Formula & Space group & Method & Remark & Electron effective mass m* [m_0] \\
\hline
Sn$_2$OFBr & Cmme, orthorhombic & r²SCAN & - & 0.33 \\
AuBiW$_2$O$_8$ & I$\bar{4}$, tetragonal & TASK & - & 1.07 \\
Tl$_2$SCl$_6$ & Fm$\bar{3}$m, cubic & vdW-DF-C09 & - & 0.46 \\
HfSnPtSe6 & R3 & LDA & - & 1.13 \\
CsK$_2$Ag$_3$Sb$_2$ & R$\bar{3}$m, rhombohedral & LDA & - & 0.25 \\
Sr$_2$H$_2$BrI & P4mm, tetragonal & r2SCAN+D3(BJ) & doubtful & 0.52 \\
LaAlSe$_2$ & Pmn2$_1$, orthorhombic & HSE06 & - & 0.61 \\
RbKAuBi & P2$_1$/m, monoclinic & PBEsol & - & 0.39 \\